Q: What does HSE06 give for a Si vacancy near the interface in a HfO2/SiO2/Si0.75Ge0.25(001) stack, Si0.75Ge0.25 strained to Si (Si0.75Ge0.25 side of interface 4 (lower (001) face, against SiO2), 4.5 Å deep, coordinated by 1 Ge + 3 Si) (remark: one site in one model; one charge is only metastable; includes a wider rearrangement of the stack; not converged with the cell's size; this method missed its lab check)?
A: The vertical charge transition level above the Si0.75Ge0.25 VBM (charge +1 → 0) is 0.18 eV, the E_rel (q: +1 → 0, after the vertical transition) is 0.23 eV and the offset ΔQ of the potential energy minima in the configuration coordinate diagram, +1/0 is 8.2 amu^½ Å.